{"compound": "orthorhombic hafnium zirconium nitride (HfZr5N3)", "space_group": "Cmmm, orthorhombic", "method": "HSE12s", "density of states within about 0.4 eV of the Fermi level [states/eV per atom]": 0.369}
{"compound": "tetragonal Au5Ag4 intermetallic", "space_group": "I4/mmm, tetragonal", "system": "Ga_Au defect (next to 4 Ag and 8 Au), 1-in-15 replacement", "method": "r2SCAN+D3(BJ)", "remark": "doubtful", "density of states within about 0.4 eV of the Fermi level [states/eV per atom]": 0.295}
{"compound": "monoclinic ordered Zr0.5Ti0.5Te2", "space_group": "P2/m, monoclinic", "system": "Y_Zr defect, 1-in-4 replacement", "method": "LDA", "density of states within about 0.4 eV of the Fermi level [states/eV per atom]": 0.406}
{"compound": "Mg2ScCu", "space_group": "P4mm", "method": "HSE06", "density of states within about 0.4 eV of the Fermi level [states/eV per atom]": 0.451, "shear modulus (Hill average) [GPa]": 33.48, "Young's modulus (Hill average) [GPa]": 82.69, "elastic constant C11 [GPa]": 98.33, "elastic constant C12 [GPa]": 21.67, "elastic constant C13 [GPa]": 40.66}
{"compound": "tetragonal MgPt6Ga intermetallic", "space_group": "P4/mmm, tetragonal", "system": "Zn_Pt defect (next to 4 Mg and 8 Pt), 1-in-24 replacement", "method": "HSE06", "density of states within about 0.4 eV of the Fermi level [states/eV per atom]": 0.496}
{"compound": "tetragonal ordered Y2Si0.5Ge0.5S", "space_group": "I-4m2, tetragonal", "method": "SOGGA", "density of states within about 0.4 eV of the Fermi level [states/eV per atom]": 0.275}
{"compound": "orthorhombic In2BPAs2", "space_group": "Imm2, orthorhombic", "system": "V_B⁰ defect, 30-site supercell", "method": "LDA", "density of states within about 0.4 eV of the Fermi level [states/eV per atom]": 0.301}
{"compound": "tetragonal Ti2Nb2Mo2CoCu", "space_group": "P-4m2, tetragonal", "method": "HSE06", "density of states within about 0.4 eV of the Fermi level [states/eV per atom]": 0.559, "spin polarisation near the Fermi level [%]": 16.42, "largest spin moment on one atom [μB]": 1.735}